DFT results

With revPBE, we obtain for a free-standing 2D crystal of ordered MoS1.5Se0.5 a calculated bandgap of 1.75 eV.
Calculations on a sheet of Sc2SeTe2 with HSE06 hybrid DFT yield a calculated bandgap of 0.75 eV.